We ran r2SCAN on tetragonal NiCu3 (I4/mmm) and found that its lattice constant a is 3.570 Å, its lattice constant c is 13.96 Å, its D_calc is 9.307 g/cm3, its mean nearest-neighbor separation is 2.495 Å and its shortest interatomic distance d_min is 2.494 Å.
We ran HSE06 on the (100) tetragonal Ti5PtZn2 surface (I4/mmm) (7.6 Å film) and found that its work function Φ is 4.0 eV.
When Hf_Rh⁰ in tetragonal MgHfRh4Zn2 (P4/mmm) (32-atom cell, from the pure elements) is calculated with PBEsol, the E_f is 1.5 eV.
When KNa2NiO2 (I4/mmm) is calculated with HSE06, the average volume per atom is 16 Å^3/atom.